Cl substituting for Si at the (011) twin boundary in MnP-type NiSi, 1.51 solute atoms per nm²
functional: PBEsol
remark: not checked against measurements
segregation energy from the same sort of site in bulk NiSi (negative if bound) at the most stable site: -0.35 eV